Computed values

Pb2ZrTiO6 (space group Pmm2), -1% biaxial strain in the (001) plane / GGA-PBE / volume: 14.5 Å^3/atom
trigonal intermetallic FePtNi (space group P3m1), ε_biax = -1.5% in the (0001) plane / MACE-MPA-0 (machine-learned potential) / volume: 13.0 Å^3/atom
trigonal MgCu2SiO4 (space group P-3m1), at 2 GPa / MACE-MPA-0 (machine-learned potential) / volume: 10.7 Å^3/atom
hexagonal ordered FeP0.5As0.5 (space group P-6m2) / GGA-PBE / volume: 12.9 Å^3/atom